Calculated properties

[r²SCAN] monoclinic Hf3Nb4C2N5 (Cm), neutral vacant hafnium site (site 2 of 3), 42-atom cell, from the pure elements: ΔEf = 3.06 eV
[PBEsol] tetragonal TiCo2Pt (P42/mmc), neutral interstitial hydrogen, 32-atom cell, from the pure elements: ΔEf = -0.36 eV
[PET-OMAD-S (machine-learned potential)] HfZr3STe7 (P3m1), neutral Zr vacancy (site 2 of 3), 48-atom cell, from the pure elements (remark: doubtful: it includes the strain energy of another functional's geometry): ΔEf = 5.11 eV
[PBEsol] BaScAuSe3 (P21/m), neutral Au-on-Se antisite (next to 3 Au, 2 Ba and 1 Sc), 24-atom cell, from the pure elements: ΔEf = 1.88 eV